Computed values

r²SCAN ΔSCF on r²SCAN+rVV10 geometries predicts that a surface O atom (bonded to H and In; donating an H bond to O; 0.4 Å above the adsorbate-free surface's top heavy atom) beside intact adsorbed SiMe2(NMe2)2 on non-crystalline InGaZnO$_4$ carrying 6.9 OH per nm² of surface (0.86 nm⁻² coverage) (remark: its lab check passed, but had no case like this; one small patch, and a learned potential made the glass; the surface is metastable, as it has a lower form; a bond of the surface opens) has a core-level O 1s binding energy (from the vacuum level of the adsorbate-free surface, calibrated to one measured line) of 534.85 eV, a core-level O 1s binding-energy shift (relative to the substrate's own line) of 0.30 eV, an initial-state part of the O 1s shift (relative to the substrate's own line) of -0.80 eV and a final-state (screening) part of the O 1s shift (relative to the substrate's own line) of 1.10 eV.